Simulation summary

Li4PdHfO6 (C2) was studied in DFT (r2SCAN), where its electron density of states mass equals 5.0 m_e, its effective density of conduction states at 300 K equals 2.8e+20 per cm³, its distance to the next conduction band equals 0.16 eV, its hole mass equals 3.7 m_e, its hole density of states mass equals 7.0 m_e and its effective density of valence states at 300 K equals 4.7e+20 per cm³.
Cs3SrSn2Br9 (P-3m1, no. 164) was studied in r²SCAN+rVV10, where its electron density of states mass equals 0.43 m_e, its effective density of conduction states at 300 K equals 7.2e+18 per cm³, its distance to the next conduction band equals 0.16 eV, its hole mass equals 0.45 m_e, its hole density of states mass equals 0.42 m_e and its effective density of valence states at 300 K equals 6.9e+18 per cm³.
Within r²SCAN+rVV10, Bi2SbS4Cl (C2/m, no. 12) is found to have an electron density of states mass of 0.17 m_e, an effective density of conduction states at 300 K of 1.7e+18 per cm³, a distance to the next conduction band of 0.80 eV, a hole mass of 0.29 m_e, a hole density of states mass of 0.44 m_e and an effective density of valence states at 300 K of 7.3e+18 per cm³.
Within DFT (r2SCAN), Ag7AsS6 (P213, no. 198) is found to have an electron density of states mass of 0.28 m_e, an effective density of conduction states at 300 K of 3.7e+18 per cm³, a distance to the next conduction band of 0.60 eV, a hole mass of 4.3 m_e, a hole density of states mass of 7.9 m_e and an effective density of valence states at 300 K of 5.6e+20 per cm³.
C14H22Cl4N2NiO10 (P-1, no. 2) was studied in r²SCAN+rVV10, where its electron density of states mass equals 9.4 m_e, its effective density of conduction states at 300 K equals 7.2e+20 per cm³, its distance to the next conduction band of its spin equals 0.21 eV, its distance to the conduction bottom of the other spin equals 0.29 eV, its hole density of states mass equals 11 m_e and its effective density of valence states at 300 K equals 9.5e+20 per cm³.
CaAg2ZnF8 (P-1, no. 2) was studied in DFT (r2SCAN), where its electron density of states mass equals 10 m_e, its effective density of conduction states at 300 K equals 8.1e+20 per cm³, its distance to the next conduction band of its spin equals 0.07 eV, its hole mass equals 7.1 m_e, its hole density of states mass equals 9.1 m_e and its effective density of valence states at 300 K equals 6.9e+20 per cm³.
C6H8Be2F6N4 (C2/c) was studied in r²SCAN+rVV10, where its electron density of states mass equals 4.9 m_e, its effective density of conduction states at 300 K equals 2.7e+20 per cm³, its distance to the next conduction band equals 0.00 eV, its hole mass equals 2.9 m_e, its hole density of states mass equals 7.7 m_e and its effective density of valence states at 300 K equals 5.4e+20 per cm³.
ordered Cs0.5K1.5O (Pn-3m, no. 224) was studied in r²SCAN+rVV10, where its electron density of states mass equals 0.40 m_e, its effective density of conduction states at 300 K equals 6.4e+18 per cm³, its distance to the next conduction band equals 0.98 eV, its hole mass equals 3.2 m_e, its hole density of states mass equals 6.3 m_e and its effective density of valence states at 300 K equals 3.9e+20 per cm³.
C10H14F6N2O4V2 (P-1, no. 2) was studied in r²SCAN+rVV10, where its electron density of states mass equals 5.0 m_e, its effective density of conduction states at 300 K equals 2.8e+20 per cm³, its distance to the next conduction band of its spin equals 1.40 eV, its distance to the conduction bottom of the other spin equals 0.00 eV, its hole density of states mass equals 14 m_e and its effective density of valence states at 300 K equals 1.3e+21 per cm³.
Within r²SCAN+U+rVV10, cesium chromium tribromide (C2/c, no. 15) is found to have an electron density of states mass of 8.3 m_e, an effective density of conduction states at 300 K of 6e+20 per cm³, a distance to the next conduction band of its spin of 2.08 eV, a hole mass of 6.2 m_e, a hole density of states mass of 8.5 m_e and an effective density of valence states at 300 K of 6.2e+20 per cm³.
Within r²SCAN+rVV10, Fr3KH4 (Cmmm, no. 65) is found to have an electron density of states mass of 0.44 m_e, an effective density of conduction states at 300 K of 7.4e+18 per cm³, a distance to the next conduction band of 0.48 eV, a hole mass of 0.69 m_e, a hole density of states mass of 1.1 m_e and an effective density of valence states at 300 K of 2.8e+19 per cm³.
Within r²SCAN+rVV10, Al2SeSBr2 (Cm) is found to have an electron density of states mass of 2.0 m_e, an effective density of conduction states at 300 K of 7.1e+19 per cm³, a distance to the next conduction band of 0.59 eV, a hole mass of 1.8 m_e, a hole density of states mass of 2.9 m_e and an effective density of valence states at 300 K of 1.2e+20 per cm³.
Within DFT (r2SCAN), LiBaLaTeO6 (F-43m, no. 216) is found to have an electron density of states mass of 11 m_e, an effective density of conduction states at 300 K of 9.2e+20 per cm³, a distance to the next conduction band of 0.01 eV, a hole mass of 2.1 m_e, a hole density of states mass of 7.2 m_e and an effective density of valence states at 300 K of 4.9e+20 per cm³.
Within DFT (r2SCAN), LiCuHfSeS2 (Cmcm) is found to have an electron density of states mass of 0.99 m_e, an effective density of conduction states at 300 K of 2.5e+19 per cm³, a distance to the next conduction band of 0.00 eV, a hole mass of 0.51 m_e, a hole density of states mass of 1.0 m_e and an effective density of valence states at 300 K of 2.5e+19 per cm³.
Within r²SCAN+rVV10, LiSrSb (Pnma) is found to have an electron density of states mass of 0.62 m_e, an effective density of conduction states at 300 K of 1.2e+19 per cm³, a distance to the next conduction band of 0.46 eV, a hole mass of 0.35 m_e, a hole density of states mass of 0.42 m_e and an effective density of valence states at 300 K of 6.8e+18 per cm³.
Tl3ErI6 (C2, no. 5) was studied in r²SCAN+rVV10, where its electron density of states mass equals 0.58 m_e, its effective density of conduction states at 300 K equals 1.1e+19 per cm³, its distance to the next conduction band equals 0.53 eV, its hole mass equals 0.66 m_e, its hole density of states mass equals 0.68 m_e and its effective density of valence states at 300 K equals 1.4e+19 per cm³.
Within DFT (r2SCAN), CaFe2O4-type magnesium aluminate is found to have an electron density of states mass of 0.39 m_e, an effective density of conduction states at 300 K of 6.2e+18 per cm³, a distance to the next conduction band of 1.61 eV, a hole mass of 3.6 m_e, a hole density of states mass of 6.5 m_e and an effective density of valence states at 300 K of 4.2e+20 per cm³.
K2Ag2ZrS4 (C222, no. 21) was studied in r²SCAN+rVV10, where its electron density of states mass equals 0.44 m_e, its effective density of conduction states at 300 K equals 7.4e+18 per cm³, its distance to the next conduction band equals 0.69 eV, its hole mass equals 0.94 m_e, its hole density of states mass equals 2.6 m_e and its effective density of valence states at 300 K equals 1.1e+20 per cm³.
Within DFT (r2SCAN), SNAS (Sr3Al3NbSi2O14) is found to have an electron density of states mass of 12 m_e, an effective density of conduction states at 300 K of 1e+21 per cm³, a distance to the next conduction band of 0.00 eV, a hole mass of 4.2 m_e, a hole density of states mass of 12 m_e and an effective density of valence states at 300 K of 1e+21 per cm³.
MnVAsO6 (P-31c) was studied in r²SCAN+U, where its electron density of states mass equals 0.88 m_e, its effective density of conduction states at 300 K equals 2.1e+19 per cm³, its distance to the next conduction band of its spin equals 0.00 eV, its distance to the conduction bottom of the other spin equals 0.20 eV, its hole mass equals 1.3 m_e and its hole density of states mass equals 1.7 m_e.
Li3Ti3VO8 (C2/m) was studied in r²SCAN+U, where its electron density of states mass equals 3.0 m_e, its effective density of conduction states at 300 K equals 1.3e+20 per cm³, its distance to the next conduction band of its spin equals 0.09 eV, its hole mass equals 3.6 m_e, its hole density of states mass equals 5.1 m_e and its effective density of valence states at 300 K equals 2.9e+20 per cm³.
Within r²SCAN+U, Ca2BeMnO5 (Cmc21, no. 36) is found to have an electron density of states mass of 2.6 m_e, an effective density of conduction states at 300 K of 1e+20 per cm³, a distance to the next conduction band of its spin of 0.32 eV, a distance to the conduction bottom of the other spin of 0.90 eV, a hole mass of 2.6 m_e and a hole density of states mass of 1.9 m_e.
Within DFT (r2SCAN), AgScSe2 (P212121, no. 19) is found to have an electron density of states mass of 2.9 m_e, an effective density of conduction states at 300 K of 1.2e+20 per cm³, a distance to the next conduction band of 0.00 eV, a hole mass of 0.63 m_e, a hole density of states mass of 0.69 m_e and an effective density of valence states at 300 K of 1.4e+19 per cm³.
Within r²SCAN+rVV10, C28H20N4O10 (P-1, no. 2) is found to have an electron density of states mass of 9.8 m_e, an effective density of conduction states at 300 K of 7.8e+20 per cm³, a distance to the next conduction band of 0.95 eV, a hole mass of 20 m_e, a hole density of states mass of 14 m_e and an effective density of valence states at 300 K of 1.3e+21 per cm³.
Ag4(SeO4)I2 (Pna21, no. 33) was studied in DFT (r2SCAN), where its electron density of states mass equals 0.24 m_e, its effective density of conduction states at 300 K equals 3e+18 per cm³, its distance to the next conduction band equals 1.45 eV, its hole mass equals 1.9 m_e, its hole density of states mass equals 4.2 m_e and its effective density of valence states at 300 K equals 2.1e+20 per cm³.
Within DFT (r2SCAN), Cs4U3Mo3O20 (P1) is found to have an electron density of states mass of 27 m_e, an effective density of conduction states at 300 K of 3.5e+21 per cm³, a distance to the next conduction band of 0.01 eV, a hole mass of 11 m_e, a hole density of states mass of 8.5 m_e and an effective density of valence states at 300 K of 6.3e+20 per cm³.
C2H14F4N2O2V (P-1, no. 2) was studied in r²SCAN+U+rVV10, where its electron density of states mass equals 12 m_e, its effective density of conduction states at 300 K equals 1e+21 per cm³, its distance to the next conduction band of its spin equals 0.03 eV, its distance to the conduction bottom of the other spin equals 0.76 eV, its hole density of states mass equals 28 m_e and its effective density of valence states at 300 K equals 3.7e+21 per cm³.
C10H14Cl2CoN2O2 (P-1) was studied in r²SCAN+rVV10, where its electron density of states mass equals 18 m_e, its effective density of conduction states at 300 K equals 1.9e+21 per cm³, its distance to the next conduction band of its spin equals 1.08 eV, its hole mass equals 45 m_e, its hole density of states mass equals 14 m_e and its effective density of valence states at 300 K equals 1.4e+21 per cm³.
C2H10K4N2OPbSe4 (P-1, no. 2) was studied in r²SCAN+rVV10, where its electron density of states mass equals 1.5 m_e, its effective density of conduction states at 300 K equals 4.8e+19 per cm³, its distance to the next conduction band equals 0.21 eV, its hole mass equals 4.7 m_e, its hole density of states mass equals 7.7 m_e and its effective density of valence states at 300 K equals 5.4e+20 per cm³.
Within DFT (r2SCAN), RhSnS (P21/c, no. 14) is found to have an electron density of states mass of 2.9 m_e, an effective density of conduction states at 300 K of 1.3e+20 per cm³, a distance to the next conduction band of 0.47 eV, a hole mass of 0.43 m_e, a hole density of states mass of 0.88 m_e and an effective density of valence states at 300 K of 2.1e+19 per cm³.
FrVS3 (P-1, no. 2) was studied in r²SCAN+rVV10, where its electron density of states mass equals 7.9 m_e, its effective density of conduction states at 300 K equals 5.6e+20 per cm³, its distance to the next conduction band of its spin equals 0.00 eV, its hole mass equals 2.1 m_e, its hole density of states mass equals 3.2 m_e and its effective density of valence states at 300 K equals 1.4e+20 per cm³.
Within r²SCAN+rVV10, KAgZn2Cl6 (C2/c, no. 15) is found to have an electron density of states mass of 0.42 m_e, an effective density of conduction states at 300 K of 6.9e+18 per cm³, a distance to the next conduction band of 1.56 eV, a hole mass of 6.8 m_e, a hole density of states mass of 5.9 m_e and an effective density of valence states at 300 K of 3.6e+20 per cm³.